Simulation summary

chalcopyrite copper gallium diselenide, electron trapped by its own lattice distortion by r2SCAN (remark: no self-trapped carrier was found) => trapping energy 0.00 eV
tetragonal terbium cobalt silicide (TbCo2Si2) (space group I4/mmm, No. 139), (001) facet, top layer a half-occupied layer of Tb, then Si by r2SCAN => surface energy 1.94 J/m²
rutile GeO2 (space group P42/mnm), As on Ge's site by HSE06 => metastable transition level above valence band (0/-1) 3.42 eV, metastable transition level below conduction band (0/-1) 0.32 eV
orthorhombic IrPTe (space group Pbca, No. 61), Te vacancy defect (Vac(Te)) by HSE06 => transition level above valence band (-1/-2) 1.45 eV, transition level below conduction band (-1/-2) 0.08 eV
monoclinic HZO (space group Pc, No. 7), Mg–vacancy defect pair (Mg(Hf)–Vac(O)), ordered arrangement of the alloy atoms by r2SCAN => transition level above valence band (0/-1) 3.61 eV, transition level above valence band (-1/-2) 3.72 eV, transition level above valence band (-2/-4) 4.67 eV
tetragonal distrontium rhodate (space group I4_1/acd, No. 142), palladium dissolved at low concentration by r2SCAN (remark: it replaces Rh; with a chemical potential of -1.2 eV for the replaced atom) => heat of solution from its element -0.03 eV
monoclinic C4H6DyFO6 (110) surface (space group C2/m, No. 12), top layer O, then DyHO by r2SCAN+rVV10 => surface energy 0.66 J/m²
tetragonal Zr5MnZn4 intermetallic (space group P4/mmm, No. 123), (001) facet, top layer Zr, then Mn by r2SCAN => work function 3.47 eV